Calculated properties

Calculations on As substituting for Si at the coincidence NiSi2–TiN interface (Si-terminated NiSi2(111), Ti-terminated TiN(111)) (substituting on the most compressed Si site, one solute atom per 0.88 nm², matched at 7:12 surface cells, rotated by 10.9°, TiN strained by -2.8% and -2.8%) with r²SCAN (remark: not checked against measurements; an idealized interface, with no sites tried inside the TiN) yield an energy change on moving the solute from a substitutional site in bulk NiSi2 to the segregation site of 0.17 eV.

With r²SCAN, we obtain for Al substituting for Ni at the coincidence interface of Si-terminated NiSi2(111) with O-terminated α-quartz SiO2(0001) (substituting on the most compressed Ni site, one solute atom per 0.88 nm², matched at 7:4 surface cells, rotated by 19.1°, SiO2 strained by 2.4% and 2.4%) (remark: not checked against measurements; an idealized interface, with no sites tried inside the SiO2; the partner has distorted) an energy change on moving the solute from a substitutional site in bulk NiSi2 to the segregation site of 0.20 eV.